Computed values

interface of In0.0625Al0.5625Ga0.375As with InxGa1−xAs (x = 0.3125), (001) orientation, at the in-plane lattice constant of GaAs | HSE06 + spin-orbit coupling | conduction-band edge of In0.3125Ga0.6875As above that of In0.0625Al0.5625Ga0.375As -0.627 eV | valence-band edge of In0.0625Al0.5625Ga0.375As above that of In0.3125Ga0.6875As -0.409 eV | computed bandgap of In0.0625Al0.5625Ga0.375As 1.92 eV | computed bandgap of In0.3125Ga0.6875As 0.878 eV
interface of AlAs with AlAs1−xSbx (x = 0.25), (001) orientation, at the in-plane lattice constant of AlAs | HSE06 + spin-orbit coupling | conduction-band edge of AlAs0.75Sb0.25 above that of AlAs -0.0549 eV | valence-band edge of AlAs above that of AlAs0.75Sb0.25 -0.507 eV | computed bandgap of AlAs 1.99 eV | computed bandgap of AlAs0.75Sb0.25 1.43 eV
interface of In0.25Ga0.75As0.3125Sb0.6875 with Al0.125Ga0.875As0.125Sb0.875, (001) orientation, at the in-plane lattice constant of InAs | HSE06 + spin-orbit coupling | conduction-band edge of Al0.125Ga0.875As0.125Sb0.875 above that of In0.25Ga0.75As0.3125Sb0.6875 0.317 eV | valence-band edge of In0.25Ga0.75As0.3125Sb0.6875 above that of Al0.125Ga0.875As0.125Sb0.875 -0.00543 eV | computed bandgap of In0.25Ga0.75As0.3125Sb0.6875 0.336 eV | computed bandgap of Al0.125Ga0.875As0.125Sb0.875 0.648 eV
Si0.96875Sn0.03125/Si0.75Ge0.25 on Si0.75Ge0.25(001) | HSE06 + spin-orbit coupling | conduction-band edge of Si0.75Ge0.25 above that of Si0.96875Sn0.03125 0.133 eV | valence-band edge of Si0.96875Sn0.03125 above that of Si0.75Ge0.25 -0.0946 eV | computed bandgap of Si0.96875Sn0.03125 0.982 eV | computed bandgap of Si0.75Ge0.25 1.02 eV
interface of ZnxCd1−xSe (x = 0.1875) with Zn0.125Cd0.5Mg0.375S0.625Se0.375, (001) orientation, at the in-plane lattice constant of Zn0.25Cd0.75Se | HSE06 + spin-orbit coupling | conduction-band edge of Zn0.125Cd0.5Mg0.375S0.625Se0.375 above that of Zn0.1875Cd0.8125Se 0.491 eV | valence-band edge of Zn0.1875Cd0.8125Se above that of Zn0.125Cd0.5Mg0.375S0.625Se0.375 0.464 eV | computed bandgap of Zn0.1875Cd0.8125Se 1.49 eV | computed bandgap of Zn0.125Cd0.5Mg0.375S0.625Se0.375 2.44 eV
interface of Si1−xGex (x = 0.71875) with Si1−xGex (x = 0.5625), (001) orientation, at the in-plane lattice constant of Si | HSE06 + spin-orbit coupling | conduction-band edge of Si0.4375Ge0.5625 above that of Si0.28125Ge0.71875 -0.0625 eV | valence-band edge of Si0.28125Ge0.71875 above that of Si0.4375Ge0.5625 0.166 eV | computed bandgap of Si0.28125Ge0.71875 0.630 eV | computed bandgap of Si0.4375Ge0.5625 0.733 eV
interface of β-Ga2O3 with β-(InxGa1−x)2O3 (x = 0.125), (010) orientation, at the in-plane lattice constant of β-Al0.5In0.5GaO3 | a dielectric-dependent hybrid + spin-orbit coupling | conduction-band edge of β-In0.25Ga1.75O3 above that of β-Ga2O3 -0.166 eV | computed bandgap of β-Ga2O3 4.80 eV | computed bandgap of β-In0.25Ga1.75O3 4.71 eV
interface of InAs with In0.75Al0.25As0.5625Sb0.4375, (001) orientation, at the in-plane lattice constant of InAs | HSE06 + spin-orbit coupling | conduction-band edge of In0.75Al0.25As0.5625Sb0.4375 above that of InAs 0.523 eV | valence-band edge of InAs above that of In0.75Al0.25As0.5625Sb0.4375 -0.290 eV | computed bandgap of InAs 0.300 eV | computed bandgap of In0.75Al0.25As0.5625Sb0.4375 0.533 eV
interface of β-Ga2O3 with β-Al0.75In0.5Ga0.75O3, (−201) orientation, at the in-plane lattice constant of β-Ga2O3 | a dielectric-dependent hybrid + spin-orbit coupling | conduction-band edge of β-Al0.75In0.5Ga0.75O3 above that of β-Ga2O3 0.180 eV | computed bandgap of β-Ga2O3 5.05 eV | computed bandgap of β-Al0.75In0.5Ga0.75O3 4.97 eV
CaSnO3/YScO3 on Ba0.5Sr0.5TiO3(001) | a dielectric-dependent hybrid + spin-orbit coupling (remark: this method failed a lab check: barrier for electrons) | conduction-band edge of YScO3 above that of CaSnO3 2.60 eV
interface of InxAl1−xN (x = 0.1875) with InxGa1−xN (x = 0.125), (10−10) orientation, at the in-plane lattice constant of ZnO | HSE06 + spin-orbit coupling | conduction-band edge of In0.125Ga0.875N above that of In0.1875Al0.8125N -0.549 eV | computed bandgap of In0.1875Al0.8125N 3.57 eV | computed bandgap of In0.125Ga0.875N 2.75 eV
interface of InxGa1−xAs (x = 0.0625) with InxGa1−xAs (x = 0.25), (001) orientation, at the in-plane lattice constant of In0.0625Ga0.9375As | HSE06 + spin-orbit coupling | conduction-band edge of In0.25Ga0.75As above that of In0.0625Ga0.9375As -0.157 eV | valence-band edge of In0.0625Ga0.9375As above that of In0.25Ga0.75As -0.0811 eV | computed bandgap of In0.0625Ga0.9375As 1.17 eV | computed bandgap of In0.25Ga0.75As 0.932 eV